| Compound | Space group | Theory | Result |
|---|---|---|---|
| ZrNb2MoN4 | P2/m | MACE-MPA-0 (machine-learned potential) | volume 11.1 Å³/atom |
| GaInBN3 | Cmcm | rev-vdW-DF2 | calculated Eg^dir 0.709 eV |